{"compound": "(100)-oriented molybdenum with 7.6 × 10¹⁴ nitrogen atoms/cm² added to its bare surface", "system": "recoil ejection of N from the surface, single recoil event of 7.563 eV, N knocked outward at 0° to the surface normal, starting 0.03 Å below the highest atom, 4 N-Mo bonds to the substrate, 0.79 nm² supercell at 0 K", "method": "r²SCAN molecular dynamics", "local moment μ_N (within atomic spheres, t = 5.42 fs) [Bohr magnetons]": 0.00, "local moment μ_N (within atomic spheres, t = 11.67 fs) [Bohr magnetons]": 0.00, "local moment μ_N (within atomic spheres, t = 18.35 fs) [Bohr magnetons]": 0.92, "local moment μ_N (within atomic spheres, t = 29.52 fs) [Bohr magnetons]": 1.49, "local moment μ_N (within atomic spheres, t = 44.87 fs) [Bohr magnetons]": 1.71, "local moment μ_N (within atomic spheres, t = 64.52 fs) [Bohr magnetons]": 1.82}